Calculated properties

bare TiN(100) slab, reaction Ru(EtCp)(dmpd) → Ru(EtCp)* + dmpd* (Ru(EtCp)(dmpd) = (2,4-dimethylpentadienyl)(ethylcyclopentadienyl)ruthenium) at a full inhibitor layer of butylphosphonic acid (bound by BuPO3H2 → PC4H10O3* + ½ H2; 5.6 per nm²), supercell area 1.78 nm², p_gas = 10 Pa by transition-state theory on r2SCAN+rVV10 (remark: not checked against measurements; a structure isn't fully relaxed; a surface atom is drawn up, over an unknown barrier; from a constrained structure, not a true saddle; its electronic state is in doubt; the final products' energy is unknown; with estimated vibrations) -> log10 of the site-normalized net reaction rate in s⁻¹ at 150 °C, with competing channels neglected -127.2, log10 of the site-normalized net reaction rate in s⁻¹ at 250 °C, with competing channels neglected -103.2, log10 of the site-normalized net reaction rate in s⁻¹ at 350 °C, with competing channels neglected -86.8
a-Al2O3 slab with 7.2 surface OH per nm², reaction C8H17S* + H* → OctSH at a full inhibitor layer of 1-octanethiol (bound by OctSH + OH* → C8H17S* + H2O; 4.5 per nm²), simulation cell cross-section 1.11 nm² by transition-state theory on optB88-vdW//r2SCAN+rVV10 (remark: r2SCAN+rVV10 missed its lab check on layers' densities and losses; one patch of a glass that a learned potential made; the loss may only thin the layer; the saddle may be that of another motion; the slab has a lower form) -> log10 of the site-normalized net reaction rate in s⁻¹ at 150 °C, with competing channels neglected -4.3, log10 of the site-normalized net reaction rate in s⁻¹ at 250 °C, with competing channels neglected 0.5, log10 of the site-normalized net reaction rate in s⁻¹ at 350 °C, with competing channels neglected 3.7, log10 of the site-normalized net reaction rate in s⁻¹ at 450 °C, with competing channels neglected 5.7
amorphous Si3N4 with surface densities of 4.3 NH2 and 4.3 NH per nm², reaction [C5HF6O2]* + Ru(tmm)(CO)3 → [C5HF6O2]Ru(tmm)(CO)2* + CO (Ru(tmm)(CO)3 = tricarbonyl(trimethylenemethane)ruthenium) at a full inhibitor layer of hexafluoroacetylacetone (enol) (bound by Hhfac + NH2* → C5HO2F6* + NH3; 1.7 per nm²), supercell area 1.16 nm², p_gas = 10 Pa by transition-state theory on HSE06-D3(BJ)//r2SCAN+rVV10 (remark: not checked against measurements; its edge-sharing tetrahedra may be unusually reactive; one patch of a glass that a learned potential made; the slab has a lower form; with estimated vibrations) -> log10 of the site-normalized net reaction rate in s⁻¹ at 150 °C, with competing channels neglected -21.9, log10 of the site-normalized net reaction rate in s⁻¹ at 250 °C, with competing channels neglected -17.8, log10 of the site-normalized net reaction rate in s⁻¹ at 350 °C, with competing channels neglected -14.9
clean (0001) surface of cobalt, reaction C2H3O2* → CH3* + CO2 at a full inhibitor layer of acetic acid (bound by AcOH → C2H3O2* + ½ H2; 6.8 per nm²), simulation cell cross-section 1.47 nm² by transition-state theory on r2SCAN+rVV10 (remark: this method missed its lab check on layers' densities and losses; faster ways of decomposing weren't searched; other bonds change too; with estimated vibrations) -> log10 of the site-normalized net reaction rate in s⁻¹ at 150 °C, with competing channels neglected -14.3, log10 of the site-normalized net reaction rate in s⁻¹ at 250 °C, with competing channels neglected -9.1, log10 of the site-normalized net reaction rate in s⁻¹ at 350 °C, with competing channels neglected -5.5, log10 of the site-normalized net reaction rate in s⁻¹ at 450 °C, with competing channels neglected -2.9
bare Ru(0001), reaction [C2H5S]* + Hf(NMe2)4 → NMe2* + [C2H5S]Hf(NMe2)3 (Hf(NMe2)4 = tetrakis(dimethylamido)hafnium) at a full inhibitor layer of diethyl sulfide (bound by Et2S → C2H5S* + C2H5*; 2.5 per nm²), 1.57 nm² cell, gas at 10 Pa by transition-state theory on rev-vdW-DF2//r2SCAN+rVV10 (remark: not checked against measurements; no saddle was found; the products lie above the transition state; with estimated vibrations) -> log10 of the site-normalized net reaction rate in s⁻¹ at 150 °C, with competing channels neglected -20.2, log10 of the site-normalized net reaction rate in s⁻¹ at 250 °C, with competing channels neglected -15.8, log10 of the site-normalized net reaction rate in s⁻¹ at 350 °C, with competing channels neglected -12.8
a-SiO2 slab with 4.1 surface OH per nm², reaction O-H* + Ru(PhEt)(Et-chd) → O-Ru(PhEt)(Et-chd·H)* (Ru(PhEt)(Et-chd) = (1-ethyl-1,4-cyclohexadiene)(ethylbenzene)ruthenium) at a full inhibitor layer of trimethoxy(propyl)silane (bound by Si(nPr)(OMe)3 + H* → SiC5H13O2* + CH4O; 2.8 per nm²), less one molecule per cell,, supercell area 1.45 nm², p_gas = 10 Pa by transition-state theory on rev-vdW-DF2//r2SCAN+rVV10 (remark: not checked against measurements; from a constrained structure, not a true saddle; one patch of a glass that a learned potential made; the product can fall back, so it assumes a further step that takes 1 s; the slab has a lower form; with estimated vibrations) -> log10 of the site-normalized net reaction rate in s⁻¹ at 150 °C, with competing channels neglected -20.8, log10 of the site-normalized net reaction rate in s⁻¹ at 250 °C, with competing channels neglected -19.7, log10 of the site-normalized net reaction rate in s⁻¹ at 350 °C, with competing channels neglected -19.2
clean (110) surface of tungsten, reaction [C5H4N]* + Mo(CO)6 → [C5H4N]Mo(CO)5* + CO at a full inhibitor layer of pyridine (bound by pyridine → C5H4N* + ½ H2; 4.7 per nm²), less one molecule per cell,, supercell area 1.48 nm², p_gas = 10 Pa by transition-state theory on r2SCAN+rVV10 (remark: not checked against measurements; from a constrained structure, not a true saddle; other bonds change too; the top may be a constrained point on the way into the layer; with estimated vibrations) -> log10 of the site-normalized net reaction rate in s⁻¹ at 150 °C, with competing channels neglected -8.0, log10 of the site-normalized net reaction rate in s⁻¹ at 250 °C, with competing channels neglected -6.9, log10 of the site-normalized net reaction rate in s⁻¹ at 350 °C, with competing channels neglected -6.1
amorphous Ta2O5 surface with 4.7 OH groups per nm² after Ru(tmm)(CO)3 reacts with O-H* to form O-Ru(CO)3(tmm·H)*, reaction Ru(CO)3(tmm·H)* + H2 → Ru(CO)2(tmm·H)(H2)* + CO, supercell area 1.27 nm², p_gas = 10 Pa by transition-state theory on rev-vdW-DF2//r2SCAN+rVV10 (remark: not checked against measurements; a lower path may exist; one patch of a glass that a learned potential made; the slab has a lower form; with estimated vibrations) -> log10 of the site-normalized net reaction rate in s⁻¹ at 150 °C, with competing channels neglected -10.0, log10 of the site-normalized net reaction rate in s⁻¹ at 250 °C, with competing channels neglected -7.4, log10 of the site-normalized net reaction rate in s⁻¹ at 350 °C, with competing channels neglected -5.6, log10 of the site-normalized net reaction rate in s⁻¹ at 450 °C, with competing channels neglected -4.3